dissociation of adsorbed (CH3)2NNH2 to adsorbed N(CH3)2 and NH2 on the Ru(0001) surface with PF3 preadsorbed at a coverage of 2.9 nm⁻², slab area 1.02 × 10⁻¹⁴ cm² per cell; RPBE//rev-vdW-DF2 (remark: any barrier to entering the layer is left out); energy of the transition state relative to the gas-phase reactant -0.10 eV
decomposition HCOOH* → HCO* + OH* at 1.2 PhEt nm⁻² precoverage on Mo(321), 1.67 nm² cell, PhEt: ethylbenzene; optB88-vdW//rev-vdW-DF2 (remark: the same calculation in rev-vdW-DF2 missed its lab check on clean surfaces' barriers; any barrier to entering the layer is left out); energy of the transition state relative to the gas-phase reactant -1.65 eV
AlCl3* → AlCl2* + Cl* on F-precovered, Al-terminated RuAl(100) (13.0 F/nm²), slab area 1.07 × 10⁻¹⁴ cm² per cell; r²SCAN+rVV10//rev-vdW-DF2 (remark: the same calculation in rev-vdW-DF2 missed its lab check on clean surfaces' barriers; the barrier may be too high, as the path starts above the reactants' lowest state; the saddle has no imaginary mode on a rigid slab; the surface itself rearranges; the layer rearranges into a higher form than its reference, and a lower one may exist; any barrier to entering the layer is left out); energy of the transition state relative to the gas-phase reactant -1.54 eV
reaction Rh(C2H4)2(acac)* → Rh(CH3C(O)CHC(CH2)O)(C2H4)2* + H* on Rh(111) precovered with 5.7 NH per nm², 1.57 nm² cell, acac: acetylacetonate; optB88-vdW//rev-vdW-DF2 (remark: the same calculation in rev-vdW-DF2 missed its lab check on clean surfaces' barriers; the barrier may be far too high, as the path may not begin at the reactant's lowest pose; any barrier to entering the layer is left out); energy of the transition state relative to the gas-phase reactant 0.05 eV
the reaction SiHCl3* → SiCl3* + H* on Si-terminated tetragonal MoSi2(112) precovered with 1.8 C6H6 per nm², 1.65 nm² cell; rev-vdW-DF2 (remark: this method missed its lab check on clean surfaces' barriers; any barrier to entering the layer is left out; only an estimate, as no saddle converged); energy of the transition state relative to the gas-phase reactant -0.11 eV
the reaction Si3H8* → SiH3SiH2* + SiH3* on Si-terminated TaSi2(10-12) precovered with 7.9 Br per nm², 1.53 nm² cell; RPBE//rev-vdW-DF2 (remark: the layer has a lower arrangement that the search missed; the surface itself rearranges; the layer rearranges into a higher form than its reference, and a lower one may exist; may include a further rebuilding of the surface; only an estimate, as no saddle converged); energy of the transition state relative to the gas-phase reactant 3.97 eV
WO2Cl2* dissociation to WO2Cl* + Cl* on the (112) face of Si-terminated tetragonal WSi2 carrying 4.8 CH3 per nm², slab area 1.24 × 10⁻¹⁴ cm² per cell; rev-vdW-DF2 (remark: this method missed its lab check on clean surfaces' barriers; the barrier may be far too high, as the path may not begin at the reactant's lowest pose; the saddle has no imaginary mode on a rigid slab; the surface itself rearranges; the layer rearranges into a higher form than its reference, and a lower one may exist); energy of the transition state relative to the gas-phase reactant 0.06 eV; energy of the transition state less that on the clean surface, both relative to the gas 2.24 eV
reaction Ir(C2H4)2(acac)* → Ir(C2H4)(acac)* + C2H4* on Ir(211) precovered with 7.7 O per nm², 1.82 nm² cell, acac: acetylacetonate; RPBE//rev-vdW-DF2 (remark: DFT didn't follow the whole path); energy of the transition state relative to the gas-phase reactant 1.25 eV
the reaction NbH3Cp2* → NbH2Cp2* + H* on Si-terminated NbSi2(10-12) precovered with 4.9 I per nm², 2.05 nm² cell; r²SCAN+rVV10//rev-vdW-DF2 (remark: the same calculation in rev-vdW-DF2 missed its lab check on clean surfaces' barriers; the surface itself rearranges; any barrier to entering the layer is left out); energy of the transition state relative to the gas-phase reactant -0.40 eV
hydrogen loss from adsorbed Ti(CH3)Cl3 (Ti(CH3)Cl3* → Ti(CH2)Cl3* + H*) on the Si-terminated C54-TiSi2(111) slab carrying 8.8 preadsorbed CH3/nm², slab area 1.36 × 10⁻¹⁴ cm² per cell; optB88-vdW//rev-vdW-DF2 (remark: the same calculation in rev-vdW-DF2 missed its lab check on clean surfaces' barriers; the surface itself rearranges; the layer rearranges into a higher form than its reference, and a lower one may exist; may include a further rebuilding of the surface); energy of the transition state relative to the gas-phase reactant 1.75 eV
the reaction Al(CH3)2Cl* → Al(CH3)Cl* + CH3* on Al-terminated θ-CuAl2(001) precovered with 3.8 (Cp) per nm², 1.83 nm² cell; RPBE//rev-vdW-DF2 (remark: the barrier may be far too high, as the path may not begin at the reactant's lowest pose; the layer rearranges into a higher form than its reference, and a lower one may exist; the search may have missed a lower arrangement of the layer); energy of the transition state relative to the gas-phase reactant 2.30 eV
dissociation of adsorbed SiH2I2 into adsorbed SiHI2 and H on Co/Si-terminated CoSi(100) with 8.5 preadsorbed Cl atoms per nm², slab area 1.17 × 10⁻¹⁴ cm² per cell; optB88-vdW//rev-vdW-DF2 (remark: the same calculation in rev-vdW-DF2 missed its lab check on clean surfaces' barriers; the layer rearranges into a higher form than its reference, and a lower one may exist); energy of the transition state relative to the gas-phase reactant 1.64 eV